HSE06 run on NiTaO4(1 1 0) in #109, 11.6 Å thin film finished: surface energy = 0.90 J/m2
r2SCAN run on Hf2WIrO8 in #65, neutral Hf vacancy, supercell of 24 atoms (remark: doubtful) finished: calculated widest gap near the Fermi level = 0.328 eV, calculated gap between filled and empty levels = 0.088 eV
HSE06 run on Sb4SeTe5(1 0 0) in #44, 4.3 Å thin film (remark: doubtful) finished: density of states within about 0.2 eV of the Fermi level = 0.277 states/eV per atom
PBEsol run on Mn4NiPd5Cu2 in #139 finished: energy of formation = -0.10 eV/atom